First-principles data

- CsNa₂NbSe₄ (cesium sodium niobium selenide) (space group I4̄2m, no. 121): DFT-r2SCAN bulk modulus 19 GPa
- Sc-Pt-Ga compound ScPt₂Ga (space group P4/mmm, no. 123): DFT-PBEsol bulk modulus 171 GPa
- Mg₂Ge₂P₃As (space group C2, no. 5): DFT-PBEsol bulk modulus 65 GPa
- Ta₂TiVO₈ (tantalum titanium vanadium oxide) (space group Cmmm, no. 65): PET-OMat-S (machine-learned potential) bulk modulus 207 GPa